[r2SCAN with a full core hole] a-InGaZnO4 at a low density of 4.75 g/cm³, O atom (neighbours In at 2.09 Å (which has 5 O), In at 2.12 Å (5 O), In at 2.15 Å (4 O); 2.46 Å from the defect) at an O vacancy (charge 0; the missing O was bonded to 3 In; nearest metals In at 1.7 Å, In at 1.9 Å, In at 2.0 Å, Zn at 3.1 Å and Zn at 3.4 Å) (remark: such values missed their lab check; a learned potential made the glass): shift of the onset of the O K-edge absorption (relative to the same atom without the defect) = -0.20 eV, shift of the centroid of the O K-edge absorption (relative to the same atom without the defect) = -0.03 eV